According to r2SCAN, NiCuGa6 (space group Cmmm) has an average QTAIM atomic volume of Ni of 13.2 Å^3, an average QTAIM atomic volume of Cu of 13.2 Å^3 and an average QTAIM atomic volume of Ga of 17.0 Å^3.